Relaxed structures from a DFT study of these cases:
- HfI4 adsorbed on wurtzite CoO(0001) with 5.7 bridging OH per nm² (a model of cobalt's native oxide)
- the reaction HfI4 → HfI3* + I* on wurtzite CoO(0001) with 5.7 bridging OH per nm² (a model of cobalt's native oxide)
- the reaction O-H* + HfI4 → O-HfI3* + HI on wurtzite CoO(0001) with 5.7 bridging OH per nm² (a model of cobalt's native oxide)

They can include metastable forms and reference structures, such as a clean host or a free molecule. Learned potentials proposed many of the starting structures, and made any amorphous part.

A slab (Co48H15HfI3O56), relaxed in r2SCAN+rVV10 with the first 40 atoms held:
123
Lattice="12.7368 0 0 -6.3684 11.0304 0 0 0 27.5" pbc="T T F"
H 1.754 0.906 6
H 8.122 0.905 6.001
H 0.161 3.662 6
H 6.529 3.664 6.001
H -1.429 6.42 6.001
H 4.937 6.42 6
H -3.023 9.176 6.001
H 3.343 9.177 6.001
O 1.616 0.841 6.953
O 7.983 0.842 6.953
O 4.662 0.851 7.036
O 11.029 0.853 7.035
O 0.023 3.599 6.952
O 3.07 3.609 7.035
O 6.391 3.6 6.953
O 9.437 3.61 7.036
O -1.568 6.356 6.953
O 1.477 6.366 7.035
O 4.799 6.357 6.953
O 7.845 6.368 7.035
O -3.161 9.113 6.953
O -0.115 9.124 7.035
O 3.206 9.114 6.953
O 6.253 9.125 7.036
Co -0.131 1.685 7.573
Co 6.237 1.686 7.574
Co -1.722 4.443 7.574
Co 4.645 4.444 7.574
Co -3.314 7.199 7.574
Co 3.053 7.201 7.574
Co -4.906 9.958 7.574
Co 1.461 9.959 7.574
Co 3.227 1.888 7.74
Co 9.595 1.89 7.74
Co 1.635 4.645 7.739
Co 8.002 4.647 7.74
Co 0.044 7.403 7.741
Co 6.411 7.405 7.739
Co -1.549 10.16 7.74
Co 4.818 10.162 7.739
O 6.352 1.805 9.501
O 4.772 4.545 9.508
O -1.615 4.6 9.539
O 3.153 7.285 9.514
O -3.271 7.403 9.512
O 1.542 10.052 9.515
O -4.884 10.191 9.53
O -0.038 1.866 9.552
O 3.212 1.802 9.701
O 9.506 1.925 9.682
O 1.604 4.554 9.715
O 7.968 4.669 9.704
O 0.04 7.313 9.696
O 6.352 7.416 9.695
O -1.554 10.037 9.686
O 4.718 10.159 9.675
Co 7.932 0.867 10.141
Co 4.757 6.386 10.148
Co -1.668 6.469 10.111
Co -3.284 9.252 10.121
Co 6.37 3.638 10.157
Co 3.132 9.129 10.15
Co 4.824 0.865 10.295
Co 1.538 0.968 10.27
Co 11.095 0.987 10.305
Co -0.055 3.686 10.28
Co 3.23 3.657 10.337
Co 9.552 3.759 10.401
Co 1.627 6.401 10.388
Co 7.937 6.514 10.392
Co 0.033 9.143 10.402
Co 6.308 9.268 10.353
O 7.991 0.673 12.035
O 4.807 6.191 12.048
O -1.785 6.554 12.02
O 3.184 8.94 12.047
O -3.368 9.374 12.039
O 6.438 3.436 12.056
O 1.64 1.077 12.244
O 4.921 0.741 12.253
O 10.982 1.016 12.256
O 3.307 3.612 12.32
O -0.05 3.706 12.258
O 6.208 9.313 12.331
O 9.524 3.821 12.394
O 1.654 6.357 12.38
O 7.878 6.58 12.384
O 0.067 9.062 12.4
Co 3.37 1.753 12.847
Co -0.098 1.857 12.844
Co -3.24 7.575 12.8
Co -4.91 10.237 12.821
Co 6.538 1.685 12.884
Co 9.347 1.898 12.862
Co 1.649 4.474 12.891
Co 4.976 4.468 12.888
Co 7.797 4.659 12.878
Co -1.59 4.799 12.875
Co -0.076 7.174 12.877
Co 3.339 7.216 12.877
Co 6.153 7.409 12.878
Co -1.643 9.929 12.873
Co 1.73 9.974 12.874
Co 4.526 10.173 12.898
O 7.946 2.004 14.247
O 6.369 4.78 14.252
O -0.806 5.977 14.257
O 4.732 7.514 14.254
O -2.357 8.641 14.253
O 3.107 10.262 14.263
O -0.067 1.184 14.631
O -4.483 10.232 14.794
H 7.818 2.731 14.867
H 6.242 5.503 14.876
H -1.793 8.152 14.863
H 4.618 8.242 14.877
H -3.672 9.679 14.892
H 3.013 10.999 14.877
H -0.257 5.588 14.95
I 4.412 1.41 15.34
I 1.709 4.036 15.537
Hf 1.48 1 15.605
I 0.845 0.536 18.196

A slab (Co48H16HfI4O56), relaxed in r2SCAN+rVV10 with the first 40 atoms held:
125
Lattice="12.7368 0 0 -6.3684 11.0304 0 0 0 27.5" pbc="T T F"
H 1.754 0.906 6
H 8.122 0.905 6.001
H 0.161 3.662 6
H 6.529 3.664 6.001
H -1.429 6.42 6.001
H 4.937 6.42 6
H -3.023 9.176 6.001
H 3.343 9.177 6.001
O 1.616 0.841 6.953
O 7.983 0.842 6.953
O 4.662 0.851 7.036
O 11.029 0.853 7.035
O 0.023 3.599 6.952
O 3.07 3.609 7.035
O 6.391 3.6 6.953
O 9.437 3.61 7.036
O -1.568 6.356 6.953
O 1.477 6.366 7.035
O 4.799 6.357 6.953
O 7.845 6.368 7.035
O -3.161 9.113 6.953
O -0.115 9.124 7.035
O 3.206 9.114 6.953
O 6.253 9.125 7.036
Co -0.131 1.685 7.573
Co 6.237 1.686 7.574
Co -1.722 4.443 7.574
Co 4.645 4.444 7.574
Co -3.314 7.199 7.574
Co 3.053 7.201 7.574
Co -4.906 9.958 7.574
Co 1.461 9.959 7.574
Co 3.227 1.888 7.74
Co 9.595 1.89 7.74
Co 1.635 4.645 7.739
Co 8.002 4.647 7.74
Co 0.044 7.403 7.741
Co 6.411 7.405 7.739
Co -1.549 10.16 7.74
Co 4.818 10.162 7.739
O -0.052 1.826 9.522
O 6.346 1.842 9.54
O -1.647 4.611 9.506
O 4.728 4.563 9.535
O -3.261 7.348 9.52
O 3.146 7.329 9.548
O -4.803 10.141 9.499
O 1.531 10.104 9.524
O 9.582 1.836 9.71
O 3.202 1.854 9.672
O 1.555 4.634 9.683
O 7.948 4.623 9.701
O 6.326 7.341 9.702
O 0.021 7.35 9.693
O -1.589 10.125 9.675
O 4.761 10.099 9.694
Co -1.644 6.454 10.145
Co -3.226 9.198 10.145
Co 1.567 0.946 10.169
Co 7.928 0.901 10.185
Co -0.065 3.676 10.154
Co 6.32 3.674 10.219
Co 4.707 6.378 10.232
Co 3.109 9.175 10.171
Co 3.131 3.691 10.345
Co 9.553 3.706 10.325
Co 6.399 9.212 10.281
Co 4.77 0.934 10.369
Co 11.171 0.907 10.376
Co 1.591 6.449 10.433
Co 7.939 6.465 10.379
Co -0.023 9.195 10.363
O 8.046 0.813 12.136
O 1.611 0.92 12.079
O -0.13 3.596 12.069
O -1.687 6.395 12.058
O -3.231 9.146 12.054
O 3.1 9.173 12.122
O 6.386 3.67 12.179
O 4.764 6.258 12.202
O 6.486 9.247 12.249
O 4.737 0.904 12.304
O 3.024 3.69 12.27
O 9.523 3.698 12.3
O -0.072 9.162 12.304
O 11.219 0.805 12.386
O 1.596 6.456 12.41
O 7.887 6.506 12.382
Co 6.427 1.749 12.662
Co 0.086 1.842 12.797
Co 9.586 1.815 12.794
Co 4.714 4.431 12.808
Co -1.585 4.636 12.8
Co -3.16 7.397 12.814
Co 3.246 7.353 12.811
Co 6.242 7.404 12.839
Co 4.758 9.951 12.827
Co -4.659 10.195 12.799
Co 7.916 4.62 12.928
Co 1.541 10.046 12.862
Co 1.39 4.547 13.041
Co -0.166 7.307 13.062
Co -1.724 10.062 13.058
Co 3.098 1.834 13.175
O 4.723 8.224 14.028
O 1.363 2.691 14.14
O -0.224 5.436 14.104
O -1.805 8.183 14.114
O -3.328 10.961 14.141
O 6.689 1.964 14.541
O 4.525 3.186 14.498
O 9.528 1.802 14.744
H 5.431 2.686 14.652
H 4.667 8.27 14.987
H 1.2 2.669 15.087
H -0.364 5.404 15.055
H -1.854 8.151 15.073
H -3.373 10.882 15.098
H 10.348 1.735 15.253
H 4.238 3.455 15.381
I 8.105 4.88 15.541
I 1.445 9.912 15.507
Hf 7.879 1.877 15.994
I 5.787 2.084 17.858
I 9.986 1.736 17.972

A slab (Co48H16O56), relaxed in r2SCAN+rVV10 with the first 40 atoms held:
120
Lattice="12.7368 0 0 -6.3684 11.0304 0 0 0 27.5" pbc="T T F"
H 1.754 0.906 6
H 8.122 0.905 6.001
H 0.161 3.662 6
H 6.529 3.664 6.001
H -1.429 6.42 6.001
H 4.937 6.42 6
H -3.023 9.176 6.001
H 3.343 9.177 6.001
O 1.616 0.841 6.953
O 7.983 0.842 6.953
O 4.662 0.851 7.036
O 11.029 0.853 7.035
O 0.023 3.599 6.952
O 3.07 3.609 7.035
O 6.391 3.6 6.953
O 9.437 3.61 7.036
O -1.568 6.356 6.953
O 1.477 6.366 7.035
O 4.799 6.357 6.953
O 7.845 6.368 7.035
O -3.161 9.113 6.953
O -0.115 9.124 7.035
O 3.206 9.114 6.953
O 6.253 9.125 7.036
Co -0.131 1.685 7.573
Co 6.237 1.686 7.574
Co -1.722 4.443 7.574
Co 4.645 4.444 7.574
Co -3.314 7.199 7.574
Co 3.053 7.201 7.574
Co -4.906 9.958 7.574
Co 1.461 9.959 7.574
Co 3.227 1.888 7.74
Co 9.595 1.89 7.74
Co 1.635 4.645 7.739
Co 8.002 4.647 7.74
Co 0.044 7.403 7.741
Co 6.411 7.405 7.739
Co -1.549 10.16 7.74
Co 4.818 10.162 7.739
O -0.046 1.819 9.52
O 6.318 1.847 9.516
O -1.621 4.619 9.498
O 4.719 4.579 9.515
O -3.272 7.325 9.533
O 3.161 7.336 9.535
O -4.819 10.124 9.513
O 1.54 10.13 9.53
O 3.209 1.834 9.677
O 9.554 1.822 9.699
O 1.567 4.649 9.674
O 7.986 4.622 9.703
O 0.027 7.381 9.703
O 6.366 7.355 9.726
O -1.576 10.1 9.69
O 4.777 10.129 9.693
Co -0.041 3.67 10.128
Co 6.325 3.68 10.141
Co -1.63 6.459 10.129
Co -3.23 9.185 10.129
Co 3.131 9.191 10.144
Co 1.567 0.934 10.178
Co 7.891 0.939 10.213
Co 4.726 6.389 10.205
Co 3.136 3.683 10.319
Co 9.59 3.68 10.309
Co 6.375 9.229 10.349
Co 4.786 0.921 10.378
Co 11.154 0.934 10.398
Co 7.946 6.441 10.43
Co 1.605 6.463 10.413
Co 0.014 9.217 10.406
O -0.065 3.61 12.041
O 1.612 0.909 12.097
O 7.812 0.933 12.148
O 6.352 3.699 12.066
O -1.654 6.395 12.051
O -3.264 9.096 12.051
O 3.14 9.119 12.074
O 3.022 3.682 12.232
O 4.779 6.244 12.171
O 4.781 0.839 12.31
O 9.644 3.637 12.273
O 6.379 9.271 12.329
O 11.151 0.924 12.375
O 1.602 6.45 12.392
O 0.017 9.181 12.387
O 7.886 6.395 12.498
Co 0.069 1.85 12.764
Co 4.715 4.413 12.77
Co 7.946 4.45 12.818
Co -1.525 4.624 12.753
Co -3.16 7.341 12.786
Co 3.266 7.333 12.756
Co 6.224 7.388 12.83
Co -4.7 10.163 12.767
Co 1.635 10.153 12.757
Co 9.427 1.791 13.005
Co 6.289 1.887 12.979
Co 1.438 4.544 13.017
Co -0.125 7.309 13.035
Co -1.731 10.031 12.998
Co 4.646 10.075 13.02
Co 3.131 1.802 13.173
O 1.382 2.688 14.121
O 7.904 2.829 14.121
O 4.755 2.873 14.124
O -0.191 5.43 14.095
O -1.784 8.147 14.1
O 4.696 8.137 14.06
O -3.32 10.886 14.141
O 3.018 10.928 14.099
H -0.307 5.378 15.046
H 4.662 8.048 15.014
H 2.891 10.89 15.049
H 1.231 2.681 15.069
H 7.877 2.902 15.078
H 4.831 2.973 15.075
H -1.884 8.148 15.054
H -3.428 10.758 15.086

A slab (Co48H16O56), relaxed in r2SCAN+rVV10 with the first 40 atoms held:
120
Lattice="12.7368 0 0 -6.3684 11.0304 0 0 0 27.5" pbc="T T F"
H 1.754 0.906 6.001
H 8.122 0.905 6.001
H 0.161 3.662 6
H 6.529 3.664 6.001
H -1.429 6.42 6.001
H 4.937 6.42 6.001
H -3.023 9.176 6.001
H 3.343 9.178 6.001
O 1.616 0.842 6.953
O 7.983 0.842 6.953
O 4.662 0.851 7.036
O 11.029 0.853 7.035
O 0.023 3.598 6.952
O 3.07 3.609 7.035
O 6.391 3.6 6.953
O 9.437 3.61 7.036
O -1.568 6.356 6.953
O 1.477 6.366 7.036
O 4.799 6.357 6.953
O 7.845 6.368 7.035
O -3.161 9.113 6.953
O -0.115 9.124 7.035
O 3.206 9.114 6.953
O 6.253 9.126 7.036
Co -0.131 1.685 7.573
Co 6.238 1.686 7.574
Co -1.722 4.443 7.574
Co 4.645 4.444 7.574
Co -3.314 7.199 7.574
Co 3.053 7.201 7.574
Co -4.906 9.958 7.574
Co 1.46 9.959 7.574
Co 3.228 1.888 7.74
Co 9.595 1.89 7.74
Co 1.635 4.645 7.739
Co 8.002 4.647 7.74
Co 0.044 7.403 7.741
Co 6.411 7.405 7.74
Co -1.55 10.16 7.74
Co 4.818 10.162 7.739
O -0.025 1.807 9.536
O 6.3 1.831 9.523
O -1.657 4.599 9.514
O 4.738 4.576 9.511
O 3.145 7.336 9.525
O -3.252 7.369 9.523
O -4.848 10.126 9.517
O 1.562 10.149 9.51
O 3.202 1.839 9.7
O 9.574 1.851 9.712
O 1.564 4.621 9.676
O 7.963 4.613 9.696
O 0.015 7.349 9.69
O 6.356 7.341 9.7
O -1.581 10.093 9.697
O 4.763 10.149 9.69
Co -0.06 3.668 10.134
Co -1.647 6.441 10.13
Co -3.25 9.205 10.138
Co 3.132 9.185 10.137
Co 1.57 0.926 10.217
Co 7.903 0.958 10.191
Co 6.321 3.668 10.194
Co 4.722 6.389 10.2
Co 3.166 3.711 10.337
Co 0.045 9.197 10.321
Co 6.325 9.189 10.308
Co 4.784 0.915 10.385
Co 11.159 0.945 10.424
Co 9.542 3.698 10.39
Co 1.601 6.443 10.394
Co 7.951 6.446 10.395
O 7.827 0.932 12.113
O -0.11 3.607 12.053
O 6.328 3.611 12.094
O 4.719 6.279 12.123
O -1.691 6.438 12.056
O 3.124 9.131 12.058
O -3.324 9.262 12.107
O 1.702 0.88 12.198
O 3.077 3.779 12.252
O 0.091 9.145 12.294
O 6.232 9.124 12.315
O 4.744 0.79 12.362
O 11.169 0.922 12.407
O 9.535 3.691 12.363
O 1.571 6.44 12.366
O 7.951 6.465 12.361
Co -4.969 10.103 12.469
Co -1.585 4.641 12.74
Co 3.231 7.336 12.738
Co 1.647 10.177 12.749
Co 0.091 1.853 12.782
Co -3.183 7.427 12.752
Co -1.621 9.957 12.784
Co 9.41 1.815 13.03
Co 3.219 1.942 13.016
Co 6.324 1.869 13.018
Co 4.811 4.52 12.976
Co 7.804 4.542 13.025
Co 1.428 4.554 13.007
Co -0.122 7.298 13.006
Co 6.203 7.252 13.057
Co 4.575 10.063 13.074
O -1.772 8.285 14.05
O 1.42 2.708 14.083
O -0.228 5.445 14.08
O 4.562 8.169 14.103
O 2.993 10.951 14.112
O 7.869 2.672 14.181
O 4.72 2.757 14.157
O 6.306 5.466 14.183
H 1.331 2.704 15.038
H -0.343 5.401 15.032
H 4.431 8.08 15.049
H -1.878 8.334 15.002
H 7.827 2.735 15.138
H 4.733 2.82 15.114
H 6.25 5.393 15.138
H 2.838 10.927 15.058

A slab (Co48H16HfI4O56), relaxed in r2SCAN+rVV10 with the first 40 atoms held:
125
Lattice="12.7368 0 0 -6.3684 11.0304 0 0 0 27.5" pbc="T T F"
H 1.754 0.906 6.001
H 8.122 0.905 6.001
H 0.161 3.662 6
H 6.529 3.664 6.001
H -1.429 6.42 6.001
H 4.937 6.42 6.001
H -3.023 9.176 6.001
H 3.343 9.178 6.001
O 1.616 0.842 6.953
O 7.983 0.842 6.953
O 4.662 0.851 7.036
O 11.029 0.853 7.035
O 0.023 3.598 6.952
O 3.07 3.609 7.035
O 6.391 3.6 6.953
O 9.437 3.61 7.036
O -1.568 6.356 6.953
O 1.477 6.366 7.036
O 4.799 6.357 6.953
O 7.845 6.368 7.035
O -3.161 9.113 6.953
O -0.115 9.124 7.035
O 3.206 9.114 6.953
O 6.253 9.126 7.036
Co -0.131 1.685 7.573
Co 6.238 1.686 7.574
Co -1.722 4.443 7.574
Co 4.645 4.444 7.574
Co -3.314 7.199 7.574
Co 3.053 7.201 7.574
Co -4.906 9.958 7.574
Co 1.46 9.959 7.574
Co 3.228 1.888 7.74
Co 9.595 1.89 7.74
Co 1.635 4.645 7.739
Co 8.002 4.647 7.74
Co 0.044 7.403 7.741
Co 6.411 7.405 7.74
Co -1.55 10.16 7.74
Co 4.818 10.162 7.739
O -0.053 1.837 9.542
O 6.285 1.865 9.527
O -1.623 4.593 9.535
O 4.721 4.581 9.521
O 3.144 7.298 9.536
O -3.219 7.398 9.505
O -4.868 10.126 9.527
O 1.575 10.149 9.492
O 3.161 1.799 9.72
O 9.537 1.881 9.679
O 1.594 4.591 9.718
O 7.965 4.608 9.69
O 0.022 7.34 9.688
O 6.336 7.324 9.682
O -1.574 10.129 9.693
O 4.742 10.121 9.662
Co 7.895 0.958 10.141
Co -1.648 6.448 10.148
Co -3.253 9.232 10.132
Co 3.13 9.159 10.129
Co 1.503 0.904 10.247
Co -0.052 3.663 10.223
Co 6.315 3.705 10.206
Co 11.103 0.928 10.335
Co 4.73 6.39 10.258
Co 7.965 6.47 10.339
Co 0.047 9.205 10.275
Co 6.312 9.173 10.319
Co 4.786 0.933 10.386
Co 3.201 3.664 10.35
Co 9.55 3.708 10.388
Co 1.599 6.44 10.405
O 3.086 9.084 12.036
O 7.876 0.899 12.051
O 6.34 3.686 12.125
O -1.666 6.45 12.078
O -3.272 9.327 12.069
O 1.486 0.871 12.231
O 0.026 3.627 12.196
O 4.742 6.304 12.186
O 0.087 9.183 12.228
O 6.198 9.155 12.241
O 11.026 0.867 12.27
O 3.286 3.607 12.327
O 8.038 6.507 12.255
O 4.821 0.881 12.414
O 9.584 3.674 12.355
O 1.527 6.446 12.415
Co -1.558 4.645 12.724
Co 1.652 10.157 12.746
Co -0.121 1.792 12.81
Co 1.661 4.545 12.819
Co 3.226 7.337 12.804
Co -3.174 7.487 12.813
Co -4.919 10.025 12.764
Co -1.597 10.006 12.789
Co 3.138 1.735 12.863
Co 6.439 1.916 12.85
Co 7.904 4.623 12.974
Co -0.138 7.37 12.961
Co 4.571 10.031 13.033
Co 9.407 1.785 13.065
Co 4.883 4.59 13.084
Co 6.251 7.352 13.153
O -1.647 8.354 14.037
O 7.842 2.677 14.114
O 6.56 5.621 14.128
O 4.512 8.207 14.109
O 2.951 10.927 14.09
O -0.692 5.552 14.431
O 2.625 1.349 14.802
O 1.478 4.377 14.78
H 0.154 5.071 14.757
H 2.247 0.455 14.898
H -1.925 8.484 14.95
H 2.875 10.861 15.045
H 7.717 2.669 15.067
H 6.488 5.587 15.086
H 4.499 8.176 15.069
H -1.221 5.819 15.19
I -4.843 8.982 15.221
I -0.696 1.76 15.442
I 4.732 3.639 15.777
Hf 1.963 2.941 15.85
I 1.541 3.342 18.525

A slab (Co48H16HfI4O56), relaxed in r2SCAN+rVV10 with the first 40 atoms held:
125
Lattice="12.7368 0 0 -6.3684 11.0304 0 0 0 27.5" pbc="T T F"
H 1.754 0.906 6.001
H 8.122 0.905 6.001
H 0.161 3.662 6
H 6.529 3.664 6.001
H -1.429 6.42 6.001
H 4.937 6.42 6.001
H -3.023 9.176 6.001
H 3.343 9.178 6.001
O 1.616 0.842 6.953
O 7.983 0.842 6.953
O 4.662 0.851 7.036
O 11.029 0.853 7.035
O 0.023 3.598 6.952
O 3.07 3.609 7.035
O 6.391 3.6 6.953
O 9.437 3.61 7.036
O -1.568 6.356 6.953
O 1.477 6.366 7.036
O 4.799 6.357 6.953
O 7.845 6.368 7.035
O -3.161 9.113 6.953
O -0.115 9.124 7.035
O 3.206 9.114 6.953
O 6.253 9.126 7.036
Co -0.131 1.685 7.573
Co 6.238 1.686 7.574
Co -1.722 4.443 7.574
Co 4.645 4.444 7.574
Co -3.314 7.199 7.574
Co 3.053 7.201 7.574
Co -4.906 9.958 7.574
Co 1.46 9.959 7.574
Co 3.228 1.888 7.74
Co 9.595 1.89 7.74
Co 1.635 4.645 7.739
Co 8.002 4.647 7.74
Co 0.044 7.403 7.741
Co 6.411 7.405 7.74
Co -1.55 10.16 7.74
Co 4.818 10.162 7.739
O -0.032 1.829 9.545
O 6.289 1.832 9.518
O -1.621 4.576 9.548
O 4.718 4.591 9.514
O 3.115 7.322 9.522
O -3.223 7.354 9.527
O -4.841 10.121 9.532
O 1.59 10.152 9.485
O 3.169 1.819 9.727
O 9.55 1.879 9.677
O 1.592 4.591 9.721
O 7.979 4.615 9.689
O -0.016 7.327 9.693
O 6.384 7.339 9.683
O -1.601 10.126 9.685
O 4.765 10.119 9.664
Co 7.912 0.955 10.141
Co 6.33 3.687 10.127
Co 3.144 9.175 10.137
Co -0.048 3.653 10.238
Co -1.666 6.414 10.218
Co 4.735 6.434 10.165
Co -3.25 9.189 10.154
Co 0.039 9.214 10.216
Co 1.524 0.897 10.258
Co 11.117 0.928 10.335
Co 6.335 9.186 10.337
Co 4.78 0.925 10.389
Co 3.199 3.678 10.365
Co 9.549 3.699 10.405
Co 1.582 6.441 10.384
Co 7.971 6.452 10.408
O 7.892 0.904 12.048
O 6.322 3.616 12.037
O 3.11 9.115 12.04
O 4.725 6.398 12.078
O -3.227 9.24 12.091
O 1.537 0.852 12.246
O 0.021 3.597 12.213
O -1.648 6.376 12.167
O 0.109 9.249 12.159
O 11.028 0.878 12.265
O 8.008 6.451 12.348
O 6.237 9.182 12.264
O 4.799 0.862 12.411
O 3.247 3.648 12.362
O 9.528 3.66 12.368
O 1.53 6.465 12.399
Co 1.671 10.172 12.749
Co -0.091 1.751 12.818
Co 6.42 1.878 12.818
Co -1.571 4.557 12.805
Co 4.876 4.637 12.806
Co -0.109 7.427 12.807
Co 3.224 7.368 12.803
Co -4.853 10.007 12.779
Co -1.585 9.989 12.801
Co 3.151 1.766 12.891
Co 1.602 4.574 12.883
Co 7.832 4.561 13.022
Co -3.17 7.433 12.959
Co 4.603 10.041 13.048
Co 9.401 1.779 13.073
Co 6.258 7.32 13.133
O -1.485 8.333 14.014
O 7.764 2.68 14.117
O 6.258 5.449 14.077
O 4.539 8.188 14.108
O 2.965 10.935 14.099
O 1.48 4.359 14.816
O -1.125 4.943 14.795
O 2.763 1.48 14.865
H -0.148 4.784 14.925
H 2.452 0.57 14.998
H 6.078 5.31 15.015
H -1.605 8.297 14.967
H 7.58 2.685 15.061
H 4.51 8.143 15.067
I -4.684 8.748 15.143
H 2.886 10.883 15.055
I -0.521 1.487 15.43
H -1.54 4.33 15.416
Hf 2.046 3.033 15.974
I 4.682 3.732 16.613
I 0.974 3.505 18.465
